## W_Ti at the (011) twin boundary in C54 TiSi$_{2}$, one solute per 1.13 nm² of boundary, lattice parameters ordered a < b < c
DFT (PBEsol) results
remark: not checked against measurements
E$_{seg}$ at the most stable segregation site, relative to a substitutional site in bulk TiSi$_{2}$ (negative if bound): 0.09 eV

## B substituting for Si at the coincidence interface of C54 TiSi2(001) with two sheets of graphene, one solute atom per 0.59 nm², matched at 1:4 surface cells, rotated by 0.1°, graphene strained by -2.8% and -3.4%, with a the shortest axis and c the longest
RPBE+D4 results
remark: not checked against measurements; an idealized interface, with no sites tried inside the graphene
E$_{seg}$ at the most stable segregation site, relative to a substitutional site in bulk TiSi$_{2}$ (negative if bound): -1.45 eV